Simulation summary

At the r2SCAN with semicore states level, an O atom (bonded to 2 In and 2 Ga at 1.87 to 2.59 Å) in amorphous InGaZnO4 of low density (5.53 g/cm³) (defect-free, quenched sample 4) (remark: such values missed their lab check; a learned potential made the glass) shows a ¹⁷O NMR quadrupolar coupling parameter C_Q of -2.39 MHz.